- VRu7 [#225], on the lattice of VNi7: MACE-MPA-0 (machine-learned potential) bulk modulus K 790 GPa
- Na2NiS2 [#72]: PBEsol (remark: not the ground state) bulk modulus K 40 GPa
- Co2Ag2Cu [#107]: PET-OMat-S (machine-learned potential) bulk modulus K 119 GPa
- BAl4P4As [#82]: PBEsol bulk modulus K 95 GPa
- Ti6C [#162]: MACE-MPA-0 (machine-learned potential) bulk modulus K 133 GPa
- Rb2LiAlH6 [#225]: MACE-MPA-0 (machine-learned potential) bulk modulus K 31 GPa
- Ni5Al4Ge [#123]: r²SCAN bulk modulus K 174 GPa
- Ca6SO2F6 [#162]: HSE06+D3(BJ) bulk modulus K 88 GPa
- Cs2Rb2HgSb2 [#166], on the lattice of Cs2K2HgSb2: PBEsol bulk modulus K 14 GPa
- Mg2CdZnSe4 [#121]: PET-OMat-S (machine-learned potential) bulk modulus K 48 GPa
- ScAsS4 [I-4]: HSE06 (remark: doubtful: it relaxed to a cell whose proportions differ from the given one's by over 8%) bulk modulus K 11 GPa
- CH8N4O4Se [#2]: MACE-MPA-0+D3(BJ) (machine-learned potential) bulk modulus K 24 GPa